First-principles data

LiLa2HO3 (Immm) | r2SCAN meta-GGA (remark: without LO-TO splitting) | highest Γ-point phonon frequency: 1349 cm-1